Calculated properties

With ωB97M(2)//PBE0-D3(BJ), we obtain for the gas-phase reaction LaCl2(NCO) → LaCl2 + NCO (remark: not checked against measurements) a bond dissociation enthalpy (BDE) at 298 K of 510.5 kJ mol⁻¹.

Calculations on the gas-phase reaction HfCl2(NMe2)2 → HfCl(NMe2)2 + Cl with PBE0-D3(BJ) (remark: not checked against measurements) yield a bond dissociation enthalpy (BDE) at 298 K of 521.5 kJ mol⁻¹ and an entropy of reaction at 298 K and 1 bar of 132 J/(mol K).

Calculations on the gas-phase reaction ZnEt2(NMe3) → ZnEt2 + NMe3 with ωB97M-V//PBE0-D3(BJ) (remark: not checked against measurements) yield a bond dissociation enthalpy (BDE) at 298 K of 42.3 kJ mol⁻¹, a ΔG_rxn at 298 K and 1 bar of -5 kJ mol⁻¹, a ΔG_rxn at 500 K and 1 bar of -40 kJ mol⁻¹ and a ΔG_rxn at 700 K and 1 bar of -74 kJ mol⁻¹.

With ωB97M-V//PBE0-D3(BJ), we obtain for the gas-phase reaction RuCl4 → RuCl3 + Cl (remark: not checked against measurements; a ground state's spin is unsure) a bond dissociation enthalpy (BDE) at 298 K of 232.9 kJ mol⁻¹, a ΔG_rxn at 298 K and 1 bar of 187 kJ mol⁻¹, a ΔG_rxn at 500 K and 1 bar of 154 kJ mol⁻¹ and a ΔG_rxn at 700 K and 1 bar of 121 kJ mol⁻¹.

Calculations on the gas-phase reaction Zn(NMe2) → Zn + NMe2 with ωB97M(2)//PBE0-D3(BJ) (remark: not checked against measurements) yield a bond dissociation enthalpy (BDE) at 298 K of 48.8 kJ mol⁻¹.

With ωB97M-V//PBE0-D3(BJ), we obtain for the gas-phase reaction SbCl2(NCO) → SbCl2 + NCO (remark: not checked against measurements) a bond dissociation enthalpy (BDE) at 298 K of 322.0 kJ mol⁻¹, a ΔG_rxn at 298 K and 1 bar of 275 kJ mol⁻¹, a ΔG_rxn at 500 K and 1 bar of 241 kJ mol⁻¹ and a ΔG_rxn at 700 K and 1 bar of 208 kJ mol⁻¹.

With CCSD(T)//PBE0-D3(BJ), we obtain for the gas-phase reaction SiHBr3 → SiBr3 + H a bond dissociation enthalpy (BDE) at 298 K of 372.8 kJ mol⁻¹.

Calculations on the gas-phase reaction Co(CO)2(NO)(CNMe) → Co(CO)2(NO) + CNMe (CNMe: methyl isocyanide) with r²SCAN-D4//PBE0-D3(BJ) (remark: this method missed its lab check; the functionals disagree widely; the program warned about an electronic state) yield a bond dissociation enthalpy (BDE) at 298 K of 197.1 kJ mol⁻¹.

With PBE0-D3(BJ), we obtain for the gas-phase reaction SnCl3(OtBu) → SnCl3 + OtBu (remark: not checked against measurements) a bond dissociation enthalpy (BDE) at 298 K of 291.3 kJ mol⁻¹ and an entropy of reaction at 298 K and 1 bar of 184 J/(mol K).

Calculations on the gas-phase reaction Bi(NiPr2)3 → Bi(NiPr2)2 + NiPr2 with ωB97M-V//PBE0-D3(BJ) (remark: not checked against measurements) yield a bond dissociation enthalpy (BDE) at 298 K of 159.5 kJ mol⁻¹, a ΔG_rxn at 298 K and 1 bar of 89 kJ mol⁻¹, a ΔG_rxn at 500 K and 1 bar of 42 kJ mol⁻¹ and a ΔG_rxn at 700 K and 1 bar of -5 kJ mol⁻¹.

With CCSD(T)//PBE0-D3(BJ), we obtain for the gas-phase reaction Hf(nBu)Cl3 → HfCl3 + nBu (remark: not checked against measurements) a bond dissociation enthalpy (BDE) at 298 K of 307.5 kJ mol⁻¹.

Calculations on the gas-phase reaction SbH2Et → SbH2 + Et with PBE0-D3(BJ) yield a bond dissociation enthalpy (BDE) at 298 K of 219.2 kJ mol⁻¹ and an entropy of reaction at 298 K and 1 bar of 175 J/(mol K).

With CCSD(T)//PBE0-D3(BJ), we obtain for the gas-phase reaction ZrF4(OMe2) → ZrF4 + Me2O (remark: not checked against measurements) a bond dissociation enthalpy (BDE) at 298 K of 88.3 kJ mol⁻¹.

With ωB97M-V//PBE0-D3(BJ) in PySCF, we obtain for the gas-phase reaction ReCp(CO)2(CNMe) → ReCp(CO)2 + CNMe (CNMe: methyl isocyanide) (remark: not checked against measurements) a bond dissociation enthalpy (BDE) at 298 K of 266.1 kJ mol⁻¹.

With CCSD(T)//PBE0-D3(BJ), we obtain for the gas-phase reaction BMe2(SiCl3) → BMe2 + SiCl3 (remark: not checked against measurements) a bond dissociation enthalpy (BDE) at 298 K of 373.8 kJ mol⁻¹.

Calculations on the gas-phase reaction MoCl5(NHtBu) → MoCl5 + NHtBu with PBE0-D3(BJ) (remark: not checked against measurements) yield a bond dissociation enthalpy (BDE) at 298 K of 131.7 kJ mol⁻¹ and an entropy of reaction at 298 K and 1 bar of 195 J/(mol K).

With ωB97M-V//PBE0-D3(BJ), we obtain for the gas-phase reaction InHI2 → InHI + I (remark: not checked against measurements) a bond dissociation enthalpy (BDE) at 298 K of 264.2 kJ mol⁻¹, a ΔG_rxn at 298 K and 1 bar of 224 kJ mol⁻¹, a ΔG_rxn at 500 K and 1 bar of 197 kJ mol⁻¹ and a ΔG_rxn at 700 K and 1 bar of 169 kJ mol⁻¹.

Calculations on the gas-phase reaction SnMe3(nPr) → SnMe3 + nPr with ωB97M-V//PBE0-D3(BJ) yield a bond dissociation enthalpy (BDE) at 298 K of 277.7 kJ mol⁻¹, a ΔG_rxn at 298 K and 1 bar of 223 kJ mol⁻¹, a ΔG_rxn at 500 K and 1 bar of 184 kJ mol⁻¹ and a ΔG_rxn at 700 K and 1 bar of 145 kJ mol⁻¹.

Calculations on the gas-phase reaction LaBr → La + Br with r²SCAN-D4//PBE0-D3(BJ) (remark: not checked against measurements; a ground state's spin is unsure; spin-orbit coupling is treated only roughly) yield a bond dissociation enthalpy (BDE) at 298 K of 444.5 kJ mol⁻¹.

With ωB97M(2)//PBE0-D3(BJ), we obtain for the gas-phase reaction Cu(hfac)(PMe3) → Cu(hfac) + PMe3 (hfac: hexafluoroacetylacetonato) (remark: this method missed its lab check) a bond dissociation enthalpy (BDE) at 298 K of 207.9 kJ mol⁻¹.

With ωB97M-V//PBE0-D3(BJ), we obtain for the gas-phase reaction BMe2(NMe2) → BMe2 + NMe2 (remark: not checked against measurements) a bond dissociation enthalpy (BDE) at 298 K of 519.6 kJ mol⁻¹, a ΔG_rxn at 298 K and 1 bar of 460 kJ mol⁻¹, a ΔG_rxn at 500 K and 1 bar of 420 kJ mol⁻¹ and a ΔG_rxn at 700 K and 1 bar of 380 kJ mol⁻¹.

Calculations on the gas-phase reaction Sb(SiH3)3 → Sb(SiH3)2 + SiH3 with r²SCAN-D4//PBE0-D3(BJ) yield a bond dissociation enthalpy (BDE) at 298 K of 233.8 kJ mol⁻¹.

With ωB97M(2)//PBE0-D3(BJ), we obtain for the gas-phase reaction ZnCpCl → ZnCp + Cl a bond dissociation enthalpy (BDE) at 298 K of 423.2 kJ mol⁻¹.

With ωB97M-V//PBE0-D3(BJ), we obtain for the gas-phase reaction Mo(CO)5(SMe2) → Mo(CO)5 + Me2S (remark: this method missed its lab check) a bond dissociation enthalpy (BDE) at 298 K of 130.4 kJ mol⁻¹, a ΔG_rxn at 298 K and 1 bar of 82 kJ mol⁻¹, a ΔG_rxn at 500 K and 1 bar of 47 kJ mol⁻¹ and a ΔG_rxn at 700 K and 1 bar of 12 kJ mol⁻¹.